Crystal, Symmetry, Functional, Result
HfPtSi (hafnium platinum silicide), #216, PBE, cell length a 6.096 Å; density 11.78 g/cm^3; avg. NN distance rNN 2.640 Å; closest atom–atom distance 2.640 Å
Ge3Bi2Te6, #8, rVV10, cell length a 7.523 Å; b 4.346 Å; c-axis lattice parameter 21.93 Å